Crystal & Case & Method & N–Ga distance to the 2 nearest Ga neighbors [Å] & N–Ga bond-stretching force constant (2 nearest Ga neighbours) [eV/Å²] & Separation between nitrogen and its 3rd closest neighbouring gallium atom [Å] & Spring constant for stretching between nitrogen and the 3rd closest gallium atom [eV/Å²] \\
\hline
monoclinic Ga$_2$O$_3$ & N-for-O substitution, threefold (two tetrahedral Ga neighbors) O site, charge -1 & HSE06 & 1.80 & 18.8 & 1.85 & 14.9 \\